Calculated properties

1. antiparallel bilayer of SnSe2 with its upper layer shifted 5/12 of the cell's long diagonal from AbC CbA stacking, at -2% biaxial strain, sites lettered from the bottom, anions in capitals, AbC AcB is at 1/3: r²SCAN+rVV10 (remark: not checked against measurements) relative stacking energy (AbC AcB set to zero) 9.66 meV per unit cell, vertical separation between the closest atomic planes of neighboring layers 3.225 angstrom, electrostatic potential difference (vacuum above minus vacuum below) 9.1 mV
2. midpoint configuration between AbC AcB and AbC BaC in antiparallel-stacked bilayer HfSe2, in-plane lattice strained -4% along both axes, site letters run upward, cations lowercase and anions uppercase: rev-vdW-DF2 (remark: not checked against measurements; rough, as the gap is nearly or fully closed; sensitive to the choice of valence shells) relative stacking energy (AbC AcB set to zero) 12.04 meV per unit cell, vertical separation between the closest atomic planes of neighboring layers 3.169 angstrom